reaction Ru(Cp)* → Ru* + (Cp)* on Al-terminated RuAl(100) precovered with 7.4 Al per nm², 1.07 nm² cell
functional: optB88-vdW//rev-vdW-DF2
remark: the same calculation in rev-vdW-DF2 missed its lab check on clean surfaces' barriers; DFT didn't follow the whole path
transition-state energy relative to the adsorbed reactant: 1.92 eV
activation energy of the reverse reaction from the separately adsorbed products: 0.47 eV

bond-breaking step (CH3)3CNH2* → (CH3)3CNH* + hydrogen adatom on molybdenum (110) with a preadsorbed PF3 density of 3.6 nm⁻², 1.12 nm² cell
functional: rev-vdW-DF2
remark: this method missed its lab check on clean surfaces' barriers
transition-state energy relative to the adsorbed reactant: 0.86 eV
ΔE_TS relative to the clean surface (gas-phase reference for both): -0.19 eV

HCOOH* dissociation into HCOO* + H* on the Ir(211) surface at an acac coverage of 1.6 nm⁻², 1.82 nm² cell, acac: acetylacetonate
functional: rev-vdW-DF2
remark: this method missed its lab check on clean surfaces' barriers; the layer rearranges into a lower form than its reference; the layer has a lower arrangement that the search missed; counts from the reactant's rearranged layer; the top may be too high, as its layer is in a higher form than the reactant's; the search may have missed a lower arrangement of the layer
transition-state energy relative to the adsorbed reactant: 0.31 eV
activation energy of the reverse reaction from the separately adsorbed products: 1.57 eV

reaction Ni(dmap)2* → Ni(CH3N(CH3)CH2C(CH3)O)(dmap)* + H* on Al/Ni-terminated NiAl(110) precovered with 2.4 CH3 per nm², 1.64 nm² cell, dmap: 1-dimethylamino-2-propoxide
functional: optB88-vdW//rev-vdW-DF2
remark: the same calculation in rev-vdW-DF2 missed its lab check on clean surfaces' barriers
transition-state energy relative to the adsorbed reactant: 1.43 eV
ΔE_TS relative to the clean surface (gas-phase reference for both): 0.18 eV

the reaction Ru(Me-amd)2(CO)2* → Ru(CH3NC(CH3)NCH2)(Me-amd)(CO)2* + H* on Ru(0001) precovered with 1.3 Me-amd per nm², 1.59 nm² cell, Me-amd: N,N'-dimethylacetamidinate
functional: optB88-vdW//rev-vdW-DF2
remark: the same calculation in rev-vdW-DF2 missed its lab check on clean surfaces' barriers; the search may have missed a lower arrangement of the layer
transition-state energy relative to the adsorbed reactant: 0.51 eV
saddle-point energy with respect to the gaseous reactant: -3.88 eV

reaction Hf(CH3OH)(MeCp)2N* → Hf(MeCp)2N* + CH3OH* on Hf/N-terminated HfN(100)
functional: rev-vdW-DF2
remark: this method missed its lab check
transition-state energy relative to the adsorbed reactant: 0.07 eV

reaction AlH3(N(CH3)3)* → AlH2(N(CH3)3)* + H* on Al-terminated θ-CuAl2(001) precovered with 0.5 iPr-amd per nm², 1.83 nm² cell, iPr-amd: N,N'-diisopropylacetamidinate
functional: optB88-vdW//rev-vdW-DF2
remark: the same calculation in rev-vdW-DF2 missed its lab check on clean surfaces' barriers
transition-state energy relative to the adsorbed reactant: 0.70 eV
saddle-point energy with respect to the gaseous reactant: -0.95 eV

CH4* → CH3* + H* step on an Rh(211) surface pre-dosed with 7.5 CH3 per nm², 1.07 nm² cell
functional: r2SCAN+rVV10//rev-vdW-DF2
remark: the same calculation in rev-vdW-DF2 missed its lab check on clean surfaces' barriers; the slab's lower magnetic state isn't used
transition-state energy relative to the adsorbed reactant: 1.22 eV
activation energy of the reverse reaction from the separately adsorbed products: 0.47 eV
saddle-point energy with respect to the gaseous reactant: 1.09 eV
ΔE_TS relative to the clean surface (gas-phase reference for both): 0.98 eV

CHCHCHCHCHCCHCH* → CHCHCHCHCCHCH* + CH* on the Al/Cu-terminated η2-CuAl(001) surface, indexed with b < c < a
functional: optB88-vdW//rev-vdW-DF2
remark: the same calculation in rev-vdW-DF2 missed its lab check
transition-state energy relative to the adsorbed reactant: 1.66 eV

CH2CC(ads) → CHCC(ads) + H(ads) on Al-terminated D023-ZrAl3(110)
functional: rev-vdW-DF2
remark: this method missed its lab check
transition-state energy relative to the adsorbed reactant: 1.28 eV

elementary step *SiI2CH3 → *SiICH3 + *I on the Si/Ti-terminated (131) facet of TiSi2 (C54 structure, a < b < c)
functional: optB88-vdW//rev-vdW-DF2
remark: the same calculation in rev-vdW-DF2 missed its lab check
transition-state energy relative to the adsorbed reactant: 0.01 eV

reaction Al(dmap)(CH3)2* → Al(CH3)2* + dmap* on Cu(111), dmap: 1-dimethylamino-2-propoxide
functional: r2SCAN+rVV10//rev-vdW-DF2
remark: the same calculation in rev-vdW-DF2 missed its lab check; DFT didn't follow the whole path
transition-state energy relative to the adsorbed reactant: 0.91 eV
saddle-point energy with respect to the gaseous reactant: -0.33 eV

H transfer from adsorbed CHCHNH to the Ni/Si-terminated NiSi(010) surface (unit cell with b < a < c) to give CHCHN* and H*
functional: rev-vdW-DF2
remark: this method missed its lab check
transition-state energy relative to the adsorbed reactant: 1.17 eV

*SiH3CH3 decomposition to *CH3 + *SiH3 over the Si-terminated (110) facet of Mo3Si already covered by 17.7 F adatoms per nm², 1.35 nm² cell
functional: RPBE//rev-vdW-DF2
remark: the surface itself rearranges; the layer rearranges into a higher form than its reference, and a lower one may exist; only an estimate, as no saddle converged; the reactant is unbound in this method, so this means little
transition-state energy relative to the adsorbed reactant: 4.56 eV

the reaction SiH3CH3* → CH3* + SiH3* on Si-terminated CoSi2(111) precovered with 3.4 (EtCp) per nm², 1.49 nm² cell
functional: RPBE//rev-vdW-DF2
remark: the layer has a lower arrangement that the search missed; only an estimate, as no saddle converged; the reactant is unbound in this method, so this means little
transition-state energy relative to the adsorbed reactant: 3.86 eV

reaction SiH3CH3* → CH3* + SiH3* on Si-terminated MnP-type RhSi(011) (axes b < a < c) precovered with 8.8 Cl per nm², 1.58 nm² cell
functional: rev-vdW-DF2
remark: this method missed its lab check on clean surfaces' barriers; a pose with a barely broken bond is lower; an adsorbed state may be short-lived; the saddle has no imaginary mode on a rigid slab
transition-state energy relative to the adsorbed reactant: 0.79 eV

the reaction Mo(NH)I3* → Mo(HI)NI2* on Mo/N-terminated β-Mo2N(001)
functional: optB88-vdW//rev-vdW-DF2
remark: the same calculation in rev-vdW-DF2 missed its lab check; the program warned about an electronic state; only an estimate, as no saddle converged
transition-state energy relative to the adsorbed reactant: 2.58 eV

the reaction Ta(NH2)Br5* → Ta(HBr)(NH)Br4* on N-terminated ε-TaN(10-11)
functional: rev-vdW-DF2
remark: this method missed its lab check; only an estimate, as no saddle converged; the top lies below the separated reactants or products
transition-state energy relative to the adsorbed reactant: 0.79 eV

SiH4* → SiH3* + H* on Si-terminated PtSi(011) (b < a < c) with 5.7 F nm⁻² preadsorbed, 1.58 nm² cell
functional: r2SCAN+rVV10//rev-vdW-DF2
remark: the same calculation in rev-vdW-DF2 missed its lab check on clean surfaces' barriers; the surface itself rearranges; the layer rearranges into a lower form than its reference; it may split as it lands; the layer has a lower arrangement that the search missed; counts from the reactant's rearranged layer
transition-state energy relative to the adsorbed reactant: 0.50 eV

dissociation of adsorbed Al(CH2CHCH2)(C2H5) into adsorbed Al(C2H5) and CH2CHCH2 on the Al-terminated Ni2Al3(10-11) surface
functional: optB88-vdW//rev-vdW-DF2
remark: the same calculation in rev-vdW-DF2 missed its lab check; the saddle has no imaginary mode on a rigid slab
transition-state energy relative to the adsorbed reactant: 0.02 eV

O transfer to the surface (WOF* → WF* + O*) on the Si-terminated (112) slab of tetragonal WSi2 with a preadsorbed F layer of 9.6 atoms nm⁻², 1.24 nm² cell
functional: rev-vdW-DF2
remark: this method missed its lab check on clean surfaces' barriers; the surface itself rearranges; the layer rearranges into a higher form than its reference, and a lower one may exist; the barrier may be too high, as the path starts above the reactants' lowest state; may include a further rebuilding of the surface
transition-state energy relative to the adsorbed reactant: 1.69 eV